First-principles data

Rb2NaAgTiSe4 (space group C222) / PET-MAD-S 1.6+D3(BJ) (machine-learned potential) / elastic Debye temperature: 170.2 K
Ga2SnTe4 (space group C2/m) / DFT-PBEsol / elastic Debye temperature: 141.7 K
Hf4CN3 (space group Amm2) / DFT-PBEsol / elastic Debye temperature: 433.5 K
CdAlAsTe (space group R3m) / DFT-r2SCAN / elastic Debye temperature: 247.0 K